DFT results

C$_{10}$H$_{12}$CuN$_{6}$S$_{2}$ (space group P2$_{1}$/c) by r2SCAN+rVV10 → m*$_{h}$,a 0.75 m_e
HoCrO3 (space group Pnma) by r2SCAN+U → m*$_{h}$,a 3.3 m_e, m$_{h}$* (∥ c) 3.9 m_e, m$_{h}$* along b 4.2 m_e
IrAsS$_{4}$ (space group C2/m) by r2SCAN+rVV10 → m$_{h}$* along b 0.43 m_e, effective hole mass 27° away from the [101] direction 1.0 m_e, effective hole mass 15° away from the [10−1] direction 8.7 m_e
Cr$_{3}$RbS$_{3}$ (space group P6$_{3}$/m) by r2SCAN meta-GGA → m$_{h}$* (∥ c) 3.0 m_e
InAuAg$_{2}$Br$_{6}$ (space group R3) by r2SCAN+rVV10 → hole eff. mass (ab plane) 0.85 m_e, m$_{h}$* (∥ c) 9.1 m_e
ULiBrF$_{4}$ (space group C2/m) by r2SCAN+U → effective hole mass along a direction tilted 2° from the c axis 25 m_e
LiRbGeF$_{6}$ (space group P312) by r2SCAN meta-GGA → hole eff. mass (ab plane) 41 m_e, m$_{h}$* (∥ c) 28 m_e
C3BiH9 (space group P-1) by r2SCAN+rVV10 → effective hole mass along a direction 23 degrees from the crystallographic b axis 1.7 m_e, effective hole mass 26° away from the [111] direction 2.2 m_e, effective hole mass 10° away from the [11−1] direction 5.8 m_e